Computed values

PBEsol predicts that tetragonal Sr$_2$Cd$_2$SiGe (space group P4mm, no. 99) has a N(E) within ~0.2 eV of E$_F$ of 0.219 states/eV per atom, a Hill shear modulus of 30.31 GPa, a Hill-averaged Young's modulus of 75.09 GPa, an elastic tensor component C$_{11}$ of 93.25 GPa, an elastic tensor component C$_{12}$ of 19.15 GPa and an elastic tensor component C$_{13}$ of 31.19 GPa.
N12 gives orthorhombic Ba$_2$PtAu (space group Amm2, no. 38) a N(E) within ~0.2 eV of E$_F$ of 0.544 states/eV per atom and an average Fermi velocity of 5.218 10⁵ m/s.
rVV10 predicts that HfSeTe (space group P63mc) has a N(E) within ~0.2 eV of E$_F$ of 0.201 states/eV per atom.
PBEsol gives orthorhombic Cu$_5$Si (space group Cmmm, no. 65) a N(E) within ~0.2 eV of E$_F$ of 0.308 states/eV per atom, a Hill shear modulus of 58.70 GPa, a Hill-averaged Young's modulus of 157.9 GPa, a VRH Poisson's ratio of 0.345, a longitudinal sound speed in the polycrystalline material of 5.442 km s⁻¹ and a transverse sound velocity v$_t$ of the polycrystalline aggregate of 2.649 km s⁻¹.